First-principles data

Within r²SCAN, BiGeSbO6 in P-31c is found to have a rms displacement at 298 K (Bi, c) of 0.073 Å, a rms displacement at 298 K (Bi, perpendicular to c) of 0.078 Å, a rms displacement at 298 K (Ge, c) of 0.071 Å, a rms displacement at 298 K (Ge, perpendicular to c) of 0.057 Å, a rms displacement at 298 K (Sb, c) of 0.068 Å and a rms displacement at 298 K (Sb, perpendicular to c) of 0.054 Å.